tetragonal CoRuY2Si2 (P-4m2, No. 115), H(i)^0 defect, 24-atom supercell, referenced to the pure elements | r2SCAN+rVV10 (remark: doubtful: it includes the strain energy of another functional's geometry) | formation energy: -0.73 eV
tetragonal ordered AlP0.5As0.25Sb0.25 (I-4, No. 82), Se(P) defect (site 1 of 2), 1 in every 8 substituted | GGA-PBEsol (remark: doubtful) | net spin moment of the cell: 0.093 μB | largest spin moment on one atom: 0.001 μB
stannite CdCu2SiTe4 (I-42m, No. 121), As(Cd) defect, 1 in every 4 substituted | r2SCAN0 | theoretical gap between filled and empty levels: 0.000 eV
orthorhombic SnGa3Ba2 (Pmm2, No. 25), v(Ba)^0 defect (next to 10 Ga and 2 Sn), supercell size: 24 atoms | r2SCAN+SOC | density of states within about 0.4 eV of the Fermi level: 0.395 states/eV per atom
monoclinic Cu2PdSc8(110) surface (C2/m, No. 12), film thickness 4.5 Å | r²SCAN | surface energy: 1.38 J/m2
tetragonal Fe2LaKO6 (P4/mmm, No. 123), v(O)^0 defect (site 2 of 3), supercell size: 40 atoms | MS1 | density of states within about 0.4 eV of the Fermi level: 0.221 states/eV per atom | spin polarisation near the Fermi level: -11.19 % | net spin moment of the cell: 31.78 μB | largest spin moment on one atom: 3.692 μB
orthorhombic ordered Ta0.5Nb0.5NiPt (Pmm2, No. 25) | GGA-PBEsol | mean distance from Ta to its 12 nearest neighbours: 2.721 Å
triclinic TiCsSeS2(100) surface (P-1, No. 2), film thickness 5.4 Å | HSEsol+SOC | theoretical band gap: 2.17 eV
Y2CuAs2, (11-20) film, about 8 Å thick (on the ordered crystal's own axes) | N12 | density of states within about 0.2 eV of the Fermi level: 0.575 states/eV per atom
monoclinic In2SrI4 (C2/m, No. 12) | GGA-PBEsol | theoretical band gap: 2.21 eV
In2TeSe (P-6m2), As substituting for Te, 25% As | r2SCAN+D3(BJ) (remark: doubtful) | net spin moment of the cell: 0.143 μB | largest spin moment on one atom: 0.049 μB
cubic zinc sulphide, Cr(Zn) defect, 1 in every 16 substituted | LDA (remark: doubtful: it includes the strain energy of another functional's geometry) | substitution energy: 1.93 eV